* magnesium selenite (Pnma, #62), Zn incorporated on the Mg sublattice (Zn_Mg), under the most favorable growth conditions for the defect: r²SCAN with HSE06 band edges (remark: further charges may be stable) formation energy with Fermi level at valence band top (charge 0) 0.30 eV
* lanthanum ruthenium aluminum boride LaRu2Al2B (P4/mmm, #123), (101) surface plane, RuB termination above Al: r2SCAN work function 4.55 eV
* barium chromium sulfide BaCr10S16 (P-1, #2), (010) surface plane, 2 S termination above BaCr2, from the bulk band edges: r2SCAN electron affinity 4.84 eV
* InGaN2 (I-42d), (110) surface, ending in N over InGa: r2SCAN filled surface states above valence top 0.11 eV, tensile surface stress averaged over directions -0.3 N/m
* hexagonal InGaO3, vacant Ga site (Va_Ga): HSE06 (remark: further charges may be stable) transition level above valence band (+3/+1) 0.77 eV, transition level below conduction band (+3/+1) 2.51 eV, transition level above valence band (+1/0) 1.75 eV, transition level below conduction band (+1/0) 1.52 eV, transition level above valence band (0/-2) 1.89 eV, transition level below conduction band (0/-2) 1.38 eV
* ordered AgAlSe0.5S1.5 (C2, #5), Si incorporated on the Al sublattice (Si_Al): r²SCAN with HSE06 band edges unpaired electrons (charge +1) 0.00, unpaired electrons (charge 0) 1, unpaired electrons (charge -1) 0.00
* cesium peroxide (Immm, #71), N incorporated on the O sublattice (N_O), under the most favorable growth conditions for the defect: r²SCAN+rVV10 with HSE06 band edges formation energy with Fermi level at valence band top (charge +1) 0.60 eV, formation energy with Fermi level at valence band top (charge 0) 1.33 eV, formation energy with Fermi level at valence band top (charge -1) 4.09 eV
* minium (red lead), (100) surface plane, Pb (out of PbO2) termination above 2 O (out of PbO2) and Pb: r2SCAN outer atoms move out from slab middle (Pb) -0.16 Å
* alpha-alumina (R-3c, #167), P incorporated on the Al sublattice (P_Al): r²SCAN with HSE06 band edges (remark: further charges may be stable) transition level above valence band (-2/-4) 7.38 eV, transition level below conduction band (-2/-4) 0.72 eV
* indium oxide, diffusion of In-site B via In vacancies, bixbyite, q=-3: HSE06 (remark: this method missed its lab check) migration barrier (in all three dimensions) 2.23 eV
* Sr-Pd-In compound SrPdIn4 (Cmcm, #63), (010) surface plane, a half-occupied layer of In termination above In: r2SCAN outer atoms move out from slab middle (In) -0.23 Å
* sodium lithium barium nitride Na14LiBa14N6 (Fm-3m, #225), (110) surface plane, a half-occupied layer of Na termination above 2 Ba, a half-occupied layer of Na, 2 Ba, a half-occupied layer of Na and 2 N: r2SCAN work function 2.34 eV